{"formula": "3C-SiC", "sg": "F-43m", "case": "Al on C's site, charge +3, 2 unpaired electrons, Al relaxed off the site, like an interstitial beside a vacancy, no free-carrier scattering, 1e20 defects/cm³", "xc": "HSE06 (partly with r²SCAN force constants) + T-matrix and Boltzmann transport", "remark": "the same calculation in r2SCAN missed its lab check on dopants that give free carriers; the defect's scattering is probably a little low; leaves out scattering by the defect's spin or reorientation; may not be converged in the phonon mesh; from a small supercell, whose images affect the defect strongly", "lattice thermal conductivity κ_L at room temperature including only the force-constant perturbation of the defect [W m⁻¹ K⁻¹]": 183}